First-principles data

FHoMoO4 (No. 14) was studied in r2SCAN, where its static dielectric constant κ equals 9.9.
LiC5H3O2N4·2H2O (P1) was studied in r2SCAN and r2SCAN+rVV10, where its static dielectric constant κ equals 4.1.
Within r2SCAN, AsCd (No. 61) is found to have a static dielectric constant κ of 28.3.
SrGe6N8 (Imm2) was studied in r2SCAN, where its static dielectric constant κ equals 17.8.
NaSrBO3 (sodium strontium orthoborate) (No. 14) was studied in r2SCAN, where its static dielectric constant κ equals 9.2.
AgBO4Zn2 (No. 121) was studied in r2SCAN, where its static dielectric constant κ equals 10.3.
Within r2SCAN+U and HSE06, BaF6MgNi (No. 163) is found to have a static dielectric constant κ of 6.8.
Pr3WO6(BO3) (P63) was studied in r2SCAN, where its static dielectric constant κ equals 14.6.